Simulation summary

TASK gives an O vacancy near the interface of Al2O3 on Ge(001) (3.5 Å into the amorphous Al2O3 from interface 1, the upper (001) face of Ge against Al2O3, at a site bonded to 3 Al) (remark: one site in one model; one charge is only metastable; includes a wider rearrangement of the stack; not converged with the cell's size; a lower structure may be missing; the same calculation in HSE06 missed its lab check) an ε(+2/+1) − E_VBM, Ge of 2.23 eV and an ε(+2/0) − E_VBM, Ge of 1.40 eV. HSE06 gives the •Ge≡Ge3 defect near the GeO2/Ge(001) interface (0.8 Å on the germanium side of interface no. 1) (remark: one site in one model; this method failed its lab check on Si and SiC) an ε(0/-1) − E_VBM, Ge of 0.06 eV, a trap level depth E_c − E_t for the 0/-1 transition, relative to E_c of germanium of 0.61 eV, a thermodynamic transition level ε(0/-1) relative to the valence band maximum of amorphous GeO2 of 3.61 eV and a (0/-1) charge transition level below the CBM of amorphous GeO2 of 1.58 eV.